a-InGaZnO4 model prepared by cooling at 270 K/ps, O atom (neighbours Ga at 1.84 Å (which has 4 O), Ga at 2.00 Å (4 O), In at 2.21 Å (5 O); 2.5 Å from the defect) at an O vacancy (charge +1; the missing O was bonded to 1 In and 2 Ga; nearest metals Ga at 1.5 Å, Ga at 1.7 Å, In at 2.4 Å, In at 3.4 Å and In at 3.7 Å) | DFT-r2SCAN (remark: a learned potential made the glass; this form is never the stable one in HSE06) | net s spin on the atom (in its PAW sphere) 0.015 electrons | net p spin on the atom (in its PAW sphere) 0.081 electrons
α-cristobalite SiO2(101) surface with 4.9 single silanol groups per nm², band of the antisymmetric Hf-Cl stretch of Cl bonded to Hf (mixed with the torsion of OH bonded to Si; one mode per cell) at the reacting site before the step O-HfCl3* + N2H4 → O-HfCl2(NHNH2)* + HCl (earlier: HfCl4 binds at O-H and loses Cl as HCl), simulation cell of 1.6 nm² | rev-vdW-DF2 (remark: not checked against measurements; less sure, as it couples to atoms that were held) | infrared intensity (per cell, field normal to the surface) 3.6 km/mol